DFT results

r2SCAN+D3(BJ) predicts that Lu substituting for Ca in CaZnHf2N4 (Cmcm) (1 in 4) has a ΔE_sub of -0.43 eV.
HSE predicts that Rh_Al in chalcopyrite silver thioaluminate (I4̄2d) (1 in every 8 substituted) has a ΔE_sub of 3.96 eV.
r2SCAN+SOC predicts that Cd_Pb (8-fold site) in Th₅Pb₄ (P6₃/mcm) (1 in every 16 substituted) (remark: doubtful: it includes the strain energy of another functional's geometry) has a ΔE_sub of 0.85 eV.
HSE predicts that Te_Mg in magnesium dicarbide (P4₂/mnm) (1 in every 8 substituted) has a ΔE_sub of 5.42 eV.
r²SCAN predicts that Te_Al in double perovskite strontium aluminum niobate (1 in every 4 substituted) has a ΔE_sub of 10.37 eV.
r²SCAN predicts that Pb_Sn in a sheet of Sn₂HfF₈ (1 in every 8 substituted) has a ΔE_sub of -0.29 eV.
r²SCAN gives Ga_Si in IrPtSi₄ (Fddd) (1 in every 16 substituted) a ΔE_sub of -0.05 eV.
r²SCAN predicts that Hg substituting for Al (14-fold site) in ScTiCu4Al2 (P4/mmm) (1 in 8) has a ΔE_sub of 0.87 eV.
GGA-PBEsol gives Lu_Hf (site 2 of 3) in Hf₃ZrS₅Se₃ (P3m1) (1 in every 9 substituted) (remark: doubtful: it includes the strain energy of another functional's geometry) a ΔE_sub of 0.13 eV.
GGA-PBEsol gives Lu substituting for La (7-fold site) in La3BiO7 (Cmcm) (1 in 12) a ΔE_sub of -0.07 eV.
r2SCAN+SOC predicts that Se_C (next to 3 Hf and 3 Ti) in TiHf₂C₂N (P3m1) (1 in every 8 substituted) (remark: doubtful: it includes the strain energy of another functional's geometry) has a ΔE_sub of 1.80 eV.
GGA-PBEsol gives Sr substituting for La (site 1 of 2) in CaLa2Ir (R3m) (1 in 14) a ΔE_sub of 0.55 eV.
GGA-PBEsol gives In_Cu in delafossite copper aluminum dioxide (R3̄m) (1 in every 7 substituted) a ΔE_sub of 0.75 eV.
MS-PBEl gives Hg_In (11-fold site) in Pt₂In₃ (P3̄m1) (1 in every 18 substituted) (remark: doubtful: it includes the strain energy of another functional's geometry) a ΔE_sub of 0.73 eV.
LDA gives I_S (next to 1 Mo and 2 Nb) in NbMo₂ReS₈ (Pmm2) (1 in every 16 substituted) (remark: doubtful: it includes the strain energy of another functional's geometry) a ΔE_sub of 0.72 eV.
PBEsol+D3 predicts that Ge_Al in Ga₃AlP₄ (I2₁2₁2₁) (1 in every 4 substituted) (remark: doubtful: it includes the strain energy of another functional's geometry) has a ΔE_sub of 1.73 eV.
HSE gives Sn substituting for Ir in Ca2IrCuN (P4/mmm) (1 in 6) a ΔE_sub of 2.09 eV.
r2SCAN+D3(BJ) gives As_O (next to 2 Ge and 1 Sn) in SnGeO₄ (Cmmm) (1 in every 16 substituted) (remark: doubtful: it includes the strain energy of another functional's geometry) a ΔE_sub of 7.02 eV.
optB88-vdW predicts that Ga_In in Mg₇In (Fm3̄m) (1 in every 8 substituted) (remark: doubtful: it includes the strain energy of another functional's geometry) has a ΔE_sub of 0.02 eV.
GGA-PBEsol gives Zn substituting for Ga (4-fold site) in Sr2Pt4Ga3Bi (C222) (1 in 9) a ΔE_sub of 0.24 eV.
r2SCAN+D3(BJ)+SOC gives Pt_Au in Zr₂AuAg (I4/mmm) (1 in every 8 substituted) a ΔE_sub of -0.68 eV.
r²SCAN gives Na_Ca in CaB₂C₂ (I4/mcm) (1 in every 8 substituted) a ΔE_sub of 2.88 eV.
r²SCAN predicts that Ti_Mn in Sr₂Mn₂O₅ (Pbam) (1 in every 8 substituted) (remark: not the ground state) has a ΔE_sub of -3.39 eV.
r²SCAN gives Hf_Zr in Zr₂FePt₉ (P4/mmm) (1 in every 4 substituted) (remark: not the ground state) a ΔE_sub of -0.13 eV.